Calculated properties

compound	symmetry	system	theory	remark	result
Si2ON2	Cmc21	interstitial P	G₀W₀@r²SCAN + r²SCAN relaxation energies	a lower state may be missing; the host's gap may be too narrow; not converged with the cell's size; not checked against measurements	(+1/0) donor level above the valence band 3.10 eV; (0/-1) acceptor level above the valence band 4.07 eV
(101) surface of α-cristobalite SiO2 with 4.9 NH2 groups per nm²	-	band of the antisymmetric N-H stretch of weakly hydrogen-bonded NH2 bonded to Si (one mode per cell) at the reacting site before the step N-H* + SiMe3(NMe2) → N-SiMe3* + HNMe2, cell covering 1.6 square nanometres	rev-vdW-DF2	not checked against measurements; one of several forms of this termination	absolute IR intensity A per cell (E-field perpendicular to the surface) 6.1 km/mol